First-principles data

crystal  space group  system  functional  third-order anharmonic force in classically sampled thermal configurations as a percent of the harmonic force  four-phonon share of heat-carrying phonon scattering in per cent  wave-like tunneling share of κ$_{L}$ in percent
AgPtIrO6  P-31c  at 300 K  DFT-r2SCAN  16  7  3
Pb$_{4}$AgO$_{4}$Cl  P4/n  T = 300 K  r2SCAN+rVV10  22  18  15
AuCd-type IrMo  -  T = 600 K  DFT-r2SCAN  17  20  1
CaScAlSiO6  P21/c  at 600 K  DFT-r2SCAN  20  15  32
Cr$_{2}$Mn$_{3}$Si$_{3}$O$_{12}$  Ia$\bar{3}$d  T = 300 K  r2SCAN+U  13  11  36